Computed values

monoclinic Ti2HfPdS6 (Cm) by r2SCAN -> magnetization M 0.00 μB per atom
CaCl2-type PtO2 by r2SCAN -> magnetization M 0.00 μB per atom
chalcopyrite AlAgTe2 by r2SCAN -> magnetization M 0.00 μB per atom
trigonal ordered Ge0.5Si0.5O2 (P3121) by r2SCAN+rVV10 -> magnetization M 0.00 μB per atom
Sn4Se3S (R3m) by HSE06 -> magnetization M 0.00 μB per atom
cubic Ca4LiB3N6 (Im-3m) by r2SCAN+rVV10 -> magnetization M 0.00 μB per atom
monoclinic FeK8Sb7S16 (C2) by r2SCAN+rVV10 (remark: the magnetic order is undecided) -> magnetization M 0.16 μB per atom
tetragonal Ga6InNi8Ti (P4/mmm) by r2SCAN+rVV10 -> magnetization M 0.00 μB per atom